We ran r2SCAN+U on Eu3Mn2CmO8 (Amm2) and found that its Cm magnetic moment is 6.32 μ_B.